DFT results

Fe$_2$PBi in P$\bar{6}$m2, at 5 GPa by DFT-PBEsol -> density of electronic states g(E) within roughly 0.2 eV on either side of the Fermi level 1.113 states/eV per atom, Fermi-surface average of v$_F$ 2.113 10⁵ m/s, spin polarization near E$_F$ -65.18 %, max. atomic spin moment m$_s$ 1.025 μB